First-principles data

## clean (111) face of In2O3 in the bixbyite structure, etch step CCl4(g) → CCl3 (near the surface, with no covalent bond to it) + Cl (on 2 In), where the CCl3 is held as a cation (CCl4 breaking its C-Cl bond), 1.78 nm² cell
r2SCAN+rVV10 results
highest occupied level of the slab (before the step, relative to vacuum): -6.52 eV
lowest unoccupied level of the slab (before the step, relative to vacuum): -5.13 eV
change in the cell's outward dipole (at the transition state, from the surface before the step): 0.88 e Å

## bare amorphous InGaZnO4, etch step F2(g) → F (on 1 O) + F (on 2 Zn) (F2 breaking its F-F bond), 1.16 nm² cell
r2SCAN+rVV10 results
remark: one patch of a glass that a learned potential made
highest occupied level of the slab (before the step, relative to vacuum): -7.24 eV
lowest unoccupied level of the slab (before the step, relative to vacuum): -5.32 eV